Calculated properties

r2SCAN+rVV10 predicts that glassy Ta0.35La0.34Hf0.31O2.005 (remark: a learned potential made the glass; this method failed its lab check; its conductivities tend to be low) has a Allen-Feldman thermal conductivity at 300 K of 0.701 W/(m K) and a thermal diffusivity at 300 K of 0.309 mm²/s.

r2SCAN+rVV10 predicts that amorphous Hf80Lu12Ti8 oxide (remark: a learned potential made the glass; this method failed its lab check; its conductivities tend to be low) has a Allen-Feldman thermal conductivity at 300 K of 0.832 W/(m K) and a thermal diffusivity at 300 K of 0.320 mm²/s.

r2SCAN+rVV10 gives amorphous Ge37Sn13Te29Se21 (remark: a learned potential made the glass; this method failed its lab check; its conductivities tend to be low) a Allen-Feldman thermal conductivity at 300 K of 0.172 W/(m K) and a thermal diffusivity at 300 K of 0.126 mm²/s.

r2SCAN+rVV10 gives amorphous Al75Mg19La6 oxide (remark: a learned potential made the glass; this method failed its lab check; its conductivities tend to be low) a Allen-Feldman thermal conductivity at 300 K of 1.35 W/(m K) and a thermal diffusivity at 300 K of 0.554 mm²/s.

r2SCAN+rVV10 gives glassy As16Ge47Se37 (remark: a learned potential made the glass; this method failed its lab check; its conductivities tend to be low) a Allen-Feldman thermal conductivity at 300 K of 0.215 W/(m K) and a thermal diffusivity at 300 K of 0.142 mm²/s.

r2SCAN+rVV10 gives amorphous Hf56Nb44 oxide (remark: a learned potential made the glass; this method failed its lab check; its conductivities tend to be low) a Allen-Feldman thermal conductivity at 300 K of 0.760 W/(m K) and a thermal diffusivity at 300 K of 0.326 mm²/s.

r2SCAN+rVV10 gives glassy Zn0.38Ga0.35In0.27O1.31 (remark: a learned potential made the glass; this method failed its lab check; its conductivities tend to be low) a Allen-Feldman thermal conductivity at 300 K of 0.772 W/(m K) and a thermal diffusivity at 300 K of 0.299 mm²/s.

r2SCAN+rVV10 gives amorphous Hf90Al10 oxide (remark: a learned potential made the glass; this method failed its lab check; its conductivities tend to be low) a Allen-Feldman thermal conductivity at 300 K of 0.842 W/(m K) and a thermal diffusivity at 300 K of 0.331 mm²/s.

r2SCAN+rVV10 predicts that glassy Si0.95N0.05 (2.297 g/cc) (remark: a learned potential made the glass; this method failed its lab check; its conductivities tend to be low) has a Allen-Feldman thermal conductivity at 300 K of 0.784 W/(m K) and a thermal diffusivity at 300 K of 0.470 mm²/s.

r2SCAN+rVV10 gives glassy Ti0.51Si0.35Ta0.14O2.07 (remark: a learned potential made the glass; this method failed its lab check; its conductivities tend to be low) a Allen-Feldman thermal conductivity at 300 K of 0.802 W/(m K) and a thermal diffusivity at 300 K of 0.385 mm²/s.

r2SCAN+rVV10 predicts that glassy Si0.56Al0.36Mg0.08O1.74 (remark: a learned potential made the glass; this method failed its lab check; its conductivities tend to be low) has a Allen-Feldman thermal conductivity at 300 K of 1.01 W/(m K) and a thermal diffusivity at 300 K of 0.514 mm²/s.

r2SCAN+rVV10 predicts that glassy In0.92W0.08O1.62 (remark: a learned potential made the glass; this method failed its lab check; its conductivities tend to be low) has a Allen-Feldman thermal conductivity at 300 K of 0.782 W/(m K) and a thermal diffusivity at 300 K of 0.316 mm²/s.

r2SCAN+rVV10 predicts that glassy B–C–H (10 at.% B, 75 at.% C and 15 at.% H, 2.943 g/cc) (remark: a learned potential made the glass; the glass is under strong stress; this method failed its lab check; its conductivities tend to be low) has a Allen-Feldman thermal conductivity at 300 K of 2.12 W/(m K) and a thermal diffusivity at 300 K of 1.01 mm²/s.

r2SCAN+rVV10 predicts that amorphous Sb21Ge16Se40S23 (remark: a learned potential made the glass; this method failed its lab check; its conductivities tend to be low) has a Allen-Feldman thermal conductivity at 300 K of 0.153 W/(m K) and a thermal diffusivity at 300 K of 0.117 mm²/s.

r2SCAN+rVV10 gives glassy Si0.67Ti0.2Li0.13O1.805 (remark: a learned potential made the glass; this method failed its lab check; its conductivities tend to be low) a Allen-Feldman thermal conductivity at 300 K of 0.898 W/(m K) and a thermal diffusivity at 300 K of 0.477 mm²/s.

r2SCAN+rVV10 predicts that glassy Zr0.81Sr0.19O1.81 (remark: a learned potential made the glass; this method failed its lab check; its conductivities tend to be low) has a Allen-Feldman thermal conductivity at 300 K of 0.897 W/(m K) and a thermal diffusivity at 300 K of 0.380 mm²/s.

r2SCAN+rVV10 predicts that glassy Si0.42Hf0.32Ge0.26O2 (remark: a learned potential made the glass; the cells have voids; this method failed its lab check; its conductivities tend to be low) has a Allen-Feldman thermal conductivity at 300 K of 0.563 W/(m K) and a thermal diffusivity at 300 K of 0.290 mm²/s.

r2SCAN+rVV10 gives glassy Ti0.92Hf0.08O2 (remark: a learned potential made the glass; this method failed its lab check; its conductivities tend to be low) a Allen-Feldman thermal conductivity at 300 K of 1.16 W/(m K) and a thermal diffusivity at 300 K of 0.439 mm²/s.

r2SCAN+rVV10 gives glassy Si0.52Al0.25Zr0.23O1.875 (remark: a learned potential made the glass; this method failed its lab check; its conductivities tend to be low) a Allen-Feldman thermal conductivity at 300 K of 0.835 W/(m K) and a thermal diffusivity at 300 K of 0.426 mm²/s.

r2SCAN+rVV10 predicts that glassy Si0.6B0.27N0.13 (2.103 g/cc) (remark: a learned potential made the glass; this method failed its lab check; its conductivities tend to be low) has a Allen-Feldman thermal conductivity at 300 K of 0.703 W/(m K) and a thermal diffusivity at 300 K of 0.414 mm²/s.

r2SCAN+rVV10 predicts that glassy Si–C–H (38 at.% Si, 53 at.% C and 9 at.% H, 2.538 g/cc) (remark: a learned potential made the glass; this method failed its lab check; its conductivities tend to be low) has a Allen-Feldman thermal conductivity at 300 K of 1.19 W/(m K) and a thermal diffusivity at 300 K of 0.599 mm²/s.

r2SCAN+rVV10 gives glassy Sn0.58Al0.23In0.19O1.79 (remark: a learned potential made the glass; this method failed its lab check; its conductivities tend to be low) a Allen-Feldman thermal conductivity at 300 K of 0.835 W/(m K) and a thermal diffusivity at 300 K of 0.336 mm²/s.

r2SCAN+rVV10 predicts that glassy Ge31Se63Te6 (remark: a learned potential made the glass; this method failed its lab check; its conductivities tend to be low) has a Allen-Feldman thermal conductivity at 300 K of 0.141 W/(m K) and a thermal diffusivity at 300 K of 0.113 mm²/s.

r2SCAN+rVV10 predicts that glassy Bi0.44Te0.56O1.78 (remark: a learned potential made the glass; this method failed its lab check; its conductivities tend to be low) has a Allen-Feldman thermal conductivity at 300 K of 0.464 W/(m K) and a thermal diffusivity at 300 K of 0.229 mm²/s.

r2SCAN+rVV10 predicts that glassy (Sc2O3)0.122(Al2O3)0.22(SiO2)0.658 (remark: a learned potential made the glass; this method failed its lab check; its conductivities tend to be low) has a Allen-Feldman thermal conductivity at 300 K of 0.951 W/(m K) and a thermal diffusivity at 300 K of 0.464 mm²/s.

r2SCAN+rVV10 gives glassy HfAlOxNy (Hf:Al = 73:27, O:N = 60:40) (remark: a learned potential made the glass; this method failed its lab check; its conductivities tend to be low) a Allen-Feldman thermal conductivity at 300 K of 0.774 W/(m K) and a thermal diffusivity at 300 K of 0.316 mm²/s.

r2SCAN+rVV10 predicts that glassy Ge9S24Se67 (remark: a learned potential made the glass; this method failed its lab check; its conductivities tend to be low) has a Allen-Feldman thermal conductivity at 300 K of 0.123 W/(m K) and a thermal diffusivity at 300 K of 0.0959 mm²/s.

r2SCAN+rVV10 gives glassy B–N–H (40 at.% B, 29 at.% N and 31 at.% H, 2.009 g/cc) (remark: a learned potential made the glass; this method failed its lab check; its conductivities tend to be low) a Allen-Feldman thermal conductivity at 300 K of 1.16 W/(m K) and a thermal diffusivity at 300 K of 0.564 mm²/s.

r2SCAN+rVV10 gives glassy Ge19S39Te42 (remark: a learned potential made the glass; the alloy has partly unmixed; this method failed its lab check; its conductivities tend to be low) a Allen-Feldman thermal conductivity at 300 K of 0.146 W/(m K) and a thermal diffusivity at 300 K of 0.121 mm²/s.

r2SCAN+rVV10 predicts that glassy C–H (81 at.% C and 19 at.% H, 3.125 g/cc) (remark: a learned potential made the glass; the glass is under strong stress; this method failed its lab check; its conductivities tend to be low) has a Allen-Feldman thermal conductivity at 300 K of 2.17 W/(m K) and a thermal diffusivity at 300 K of 1.11 mm²/s.

r2SCAN+rVV10 gives glassy ZrLaHfOxNy (Zr:La:Hf = 37:36:27, O:N = 90:10) (remark: a learned potential made the glass; this method failed its lab check; its conductivities tend to be low) a Allen-Feldman thermal conductivity at 300 K of 0.776 W/(m K) and a thermal diffusivity at 300 K of 0.341 mm²/s.

r2SCAN+rVV10 gives amorphous Si58Sr35Ba7 oxide (remark: a learned potential made the glass; this method failed its lab check; its conductivities tend to be low) a Allen-Feldman thermal conductivity at 300 K of 0.560 W/(m K) and a thermal diffusivity at 300 K of 0.303 mm²/s.